According to r²SCAN with semicore states, a Ga atom (bonded to 4 O at 1.77 to 1.85 Å) in amorphous InGaZnO4 of low density (5.24 g/cm³) (defect-free, quenched sample 5) (remark: such values missed their lab check; a learned potential made the glass) has a ⁷¹Ga quadrupolar coupling constant C_Q of -16.3 MHz.